B2GP-PLYP-D3(BJ)//ωB97X-D3(BJ) predicts that the gas-phase dissociative electron attachment e⁻ + Se(vinyl)2 → Se(vinyl)⁻ + C2H3 (remark: not checked against measurements) has a thermochemical threshold energy at 0 K of 0.99 eV.
B2GP-PLYP-D3(BJ)//ωB97X-D3(BJ) predicts that the gas-phase dissociative ionization e⁻ + Ge(SiH3)3 → Ge(SiH3)2 + SiH3⁺ + 2 e⁻ (remark: not checked against measurements) has a thermochemical threshold energy at 0 K of 10.43 eV.